DFT results

1. Ag2Cs3LiTe3 (#156): r2SCAN E_f -0.93 eV atom⁻¹
2. CdCs3H5 (#140): r²SCAN+rVV10 E_f -0.29 eV atom⁻¹
3. Ni3Sb (#139): r2SCAN E_f -0.11 eV atom⁻¹; vs expt.: Ni3Sb (δ, Pmmn): formation enthalpy = -75.3 kJ/mol
4. BaSrAl4 (F-43m): PBE E_f -0.23 eV atom⁻¹
5. B2F7K (#7): r²SCAN+rVV10 E_f -3.17 eV atom⁻¹
6. BeBr5LiPd (#6): r²SCAN+rVV10 E_f -0.98 eV atom⁻¹
7. calcite-type AlBO3: r²SCAN+rVV10 E_f -3.01 eV atom⁻¹
8. BaSrB4C4 (P4/m): r2SCAN E_f -0.32 eV atom⁻¹
9. Hf2S (#194): r2SCAN E_f -1.05 eV atom⁻¹
10. Ba2O6PbTe (#148): HSE06 E_f -1.92 eV atom⁻¹
11. B2F8Sr (#87): r2SCAN E_f -3.47 eV atom⁻¹; vs expt.: B2F8Sr (phase not stated): formation enthalpy = -921 kcal/mol (298 K)
12. BaNiO2 (#63): r²SCAN+U E_f -2.01 eV atom⁻¹